Simulation summary

GGA-PBE gives zinc-blende GaP a density ρ of 4.007 g/cc, a nearest-neighbor distance averaged over all atoms of 2.384 Å, a lattice parameter a of 5.506 Å and a mean distance between the gallium site and the 4 closest atoms of 2.384 Å. Measurements on it find a density of 4130 kg/m³ (cubic -43m) and a = 5.451 Å (cubic, 300 K).
DFT-LDA gives Al2CoNi (space group P4/mmm) (remark: doubtful) a mean Fermi velocity ⟨vF⟩ of 3.713 10⁵ m/s.
r²SCAN gives In2CO (space group P3m1) a density ρ of 6.490 g/cc, a nearest-neighbor distance averaged over all atoms of 2.191 Å, a lattice parameter a of 3.677 Å, a cell parameter along the c axis of 5.629 Å and a mean distance between the indium site and the 4 closest atoms of 2.211 Å.
GGA-PBEsol gives Li5NCl2 (space group R-3m) (uniaxial strain ∥ [1-100]: -0.75%) an atomic volume of 13.3 Å3/atom.
r²SCAN predicts that NbTiCSi (space group P4/mmm) has a density of states within about 0.2 eV of the Fermi energy of 0.429 states/eV per atom and a mean Fermi velocity ⟨vF⟩ of 5.234 10⁵ m/s.
PBE+U gives ScInV2O8 (space group P-3m1) a net magnetization of 0.00 μB per atom.
GGA-PBEsol predicts that Ti3Co3Ge2Si (space group P-6) (uniaxial strain ∥ [1-100]: +3.6%) has an atomic volume of 13.2 Å3/atom.
r²SCAN predicts that cobalt platinum nickel silicide (CoPtNi2Si4) (space group Pm) has an E_f of -0.54 eV/atom.
PBE+D4 gives hexagonal Rb3As ((0001) biaxial strain, ε = -1%) an atomic volume of 44.1 Å3/atom.
r²SCAN predicts that scandium yttrium aluminum oxide (ScY2AlO6) (space group P-6m2) has an atomic volume of 12.7 Å3/atom.
GGA-PBE gives a two-dimensional (2D) nanosheet of hafnium zirconium titanium sulfide (HfZrTiS6) a hole conductivity effective mass (directional harmonic mean) of 0.225 m_e.
GW (G0W0@PBE) predicts that scandium gallium aluminum nitride (ScGaAl2N4) (space group Pm) has a calculated minimum direct band gap of 4.351 eV.